DFT results

Formula	Method	Remark	Result
glassy AlYOx (Al:Y = 69:31)	DFT (r2SCAN)	a learned potential made the glass	static relative permittivity 12.7
glassy As–Sb–Se (22 at.% As, 5 at.% Sb and 73 at.% Se)	r²SCAN with HSE06's shift	a learned potential made the glass; this method failed a lab check: Tauc gap, between like materials	calculated Tauc gap 1.50 eV
glassy Si–Te (21 at.% Si and 79 at.% Te)	r²SCAN with HSE06's shift	a learned potential made the glass; this method failed a lab check: Tauc gap, between like materials	calculated Tauc gap 0.889 eV
glassy silicon zirconium oxynitride (Si0.75Zr0.25ON0.667)	r²SCAN with HSE06's shift	a learned potential made the glass	calculated Tauc gap 4.05 eV; refractive index n at λ = 633 nm 1.910
glassy Si0.57Al0.27Zn0.16Ox	r²SCAN with HSE06's shift	a learned potential made the glass	calculated Tauc gap 5.63 eV; refractive index n at λ = 633 nm 1.571
glassy Zn0.71Si0.23Ga0.06Ox	r²SCAN+rVV10	a learned potential made the glass	mass per unit volume 4.573 g cm⁻³; Young's modulus 82.8 GPa; mean cation coordination number 4.10; bond length (mean) 1.897 Å; formation energy E_f -2.01 eV/atom
glassy Ge–Sb–P–S (22 at.% Ge, 36 at.% Sb, 11 at.% P and 31 at.% S)	r²SCAN with HSE06's shift	a learned potential made the glass	refractive index n at λ = 1550 nm 4.213
glassy Ge–Te (37 at.% Ge and 63 at.% Te)	DFT (r2SCAN)	a learned potential made the glass	static relative permittivity 25.9
amorphous Ge44As20Sb6Se30	r²SCAN with HSE06's shift	a learned potential made the glass	refractive index n at λ = 1550 nm 4.157
amorphous Si10Se90	r²SCAN with HSE06's shift	a learned potential made the glass	refractive index n at λ = 1550 nm 2.454
amorphous Ge7Se50Te43	r²SCAN with HSE06's shift	a learned potential made the glass	refractive index n at λ = 1550 nm 3.766
glassy silicon aluminum yttrium oxynitride (Si0.64Al0.18Y0.18O1.463N0.238)	r²SCAN+rVV10	a learned potential made the glass	mass per unit volume 3.147 g cm⁻³; Young's modulus 104 GPa; mean cation coordination number 4.49; bond length (mean) 1.856 Å; formation energy E_f -2.86 eV/atom